Simulation summary

Formula  Space group  Case  Method  Remark  Result
TlLa4AlTiTa4O20  P-1  (001) surface  r2SCAN  may be polar  E_surf 0.46 J m-2
chalcopyrite CuBS2  -  -  r2SCAN  -  modulus of rigidity (G) 69 GPa; Young modulus 175 GPa
ReTa2RhBi12O28  P1  -  HSE06  -  cell volume per atom 15.0 Å3/atom
Sc15AcTe16  P-3m1  -  r2SCAN  -  cell volume per atom 26.6 Å3/atom